Calculated properties

mackinawite (FeS) (P4/nmm), (001) surface, ending in S over 2 Fe, from the bulk band edges by HSE -> conduction band minimum below the vacuum level 4.0 eV
MgTi2In2 (P4/mbm) by r2SCAN+SOC -> Ti orbital moment for magnetization along the c axis -0.030 Bohr magnetons, orbital moment per Ti atom (M ∥ a) -0.043 Bohr magnetons